Calculated properties

DD-RSH-CAM with spin-orbit coupling predicts that Zn3SbBr3 (space group Pm) has a calculated excess of the smallest direct bandgap over the fundamental bandgap at the DD-RSH-CAM level of 0.00 eV.
DD-RSH-CAM with spin-orbit coupling gives Cs2CuScI6 (space group Fm-3m) a calculated excess of the smallest direct bandgap over the fundamental bandgap at the DD-RSH-CAM level of 0.07 eV.
DD-RSH-CAM with spin-orbit coupling predicts that Na2ZnGeS4 (space group I-4) has a calculated excess of the smallest direct bandgap over the fundamental bandgap at the DD-RSH-CAM level of 0.00 eV.
DD-RSH-CAM with spin-orbit coupling predicts that Fr2NaAsI6 (space group Fm-3m) has a calculated excess of the smallest direct bandgap over the fundamental bandgap at the DD-RSH-CAM level of 0.23 eV.
DD-RSH-CAM with spin-orbit coupling predicts that ordered NaI0.75Br0.25 (space group Pm-3m) has a calculated excess of the smallest direct bandgap over the fundamental bandgap at the DD-RSH-CAM level of 0.00 eV.
DD-RSH-CAM with spin-orbit coupling predicts that Tl2BaTe2 (thallium barium telluride) (space group P-3m1) has a calculated excess of the smallest direct bandgap over the fundamental bandgap at the DD-RSH-CAM level of 0.02 eV.
DD-RSH-CAM with spin-orbit coupling gives K2PbH2S3 (space group P1) a calculated excess of the smallest direct bandgap over the fundamental bandgap at the DD-RSH-CAM level of 0.07 eV.
DD-RSH-CAM with spin-orbit coupling gives Cd2PI (space group I-42d) a calculated excess of the smallest direct bandgap over the fundamental bandgap at the DD-RSH-CAM level of 0.00 eV.
DD-RSH-CAM with spin-orbit coupling predicts that Mg2PoI2 (space group R-3m) has a calculated excess of the smallest direct bandgap over the fundamental bandgap at the DD-RSH-CAM level of 1.01 eV.
DD-RSH-CAM with spin-orbit coupling gives K2Te3 (potassium tritelluride) (space group Pnma) a calculated excess of the smallest direct bandgap over the fundamental bandgap at the DD-RSH-CAM level of 0.18 eV.
DD-RSH-CAM gives BeCN2 (space group I-4m2) a calculated excess of the smallest direct bandgap over the fundamental bandgap at the DD-RSH-CAM level of 0.48 eV.
DD-RSH-CAM with spin-orbit coupling predicts that CsH (space group Pm-3m) has a calculated excess of the smallest direct bandgap over the fundamental bandgap at the DD-RSH-CAM level of 0.00 eV.
DD-RSH-CAM with spin-orbit coupling predicts that CdInAlTe4 (cadmium indium aluminum telluride) (space group I-4) has a calculated excess of the smallest direct bandgap over the fundamental bandgap at the DD-RSH-CAM level of 0.00 eV.
DD-RSH-CAM with spin-orbit coupling gives LiCaAs (space group Pnma) a calculated excess of the smallest direct bandgap over the fundamental bandgap at the DD-RSH-CAM level of 0.00 eV.
DD-RSH-CAM with spin-orbit coupling gives Ba3AsBr3 (space group P2/m) a calculated excess of the smallest direct bandgap over the fundamental bandgap at the DD-RSH-CAM level of 0.09 eV.
DD-RSH-CAM with spin-orbit coupling predicts that Cs2Se3 (cesium selenide) (space group Cmc21) has a calculated excess of the smallest direct bandgap over the fundamental bandgap at the DD-RSH-CAM level of 0.08 eV.
DD-RSH-CAM with spin-orbit coupling gives Sn3AsBr3 (space group R3m) a calculated excess of the smallest direct bandgap over the fundamental bandgap at the DD-RSH-CAM level of 0.09 eV.
DD-RSH-CAM with spin-orbit coupling gives CdZn2PBr3 (space group Pm) a calculated excess of the smallest direct bandgap over the fundamental bandgap at the DD-RSH-CAM level of 0.00 eV.
DD-RSH-CAM with spin-orbit coupling gives RbAgTe (rubidium silver telluride) (space group Pnma) a calculated excess of the smallest direct bandgap over the fundamental bandgap at the DD-RSH-CAM level of 0.00 eV.
DD-RSH-CAM with spin-orbit coupling predicts that ordered Ba0.5Ca0.5Cl4 (space group C2/m) has a calculated excess of the smallest direct bandgap over the fundamental bandgap at the DD-RSH-CAM level of 0.02 eV.
DD-RSH-CAM with spin-orbit coupling predicts that SbS2 (space group C2/m) has a calculated excess of the smallest direct bandgap over the fundamental bandgap at the DD-RSH-CAM level of 0.68 eV.
DD-RSH-CAM with spin-orbit coupling gives NaAgI2 (space group Pmn21) a calculated excess of the smallest direct bandgap over the fundamental bandgap at the DD-RSH-CAM level of 0.00 eV.
DD-RSH-CAM with spin-orbit coupling predicts that HgInAlTe4 (mercury indium aluminum telluride) (space group I-4) has a calculated excess of the smallest direct bandgap over the fundamental bandgap at the DD-RSH-CAM level of 0.00 eV.
DD-RSH-CAM with spin-orbit coupling gives LiAgI2 (space group I-42d) a calculated excess of the smallest direct bandgap over the fundamental bandgap at the DD-RSH-CAM level of 0.00 eV.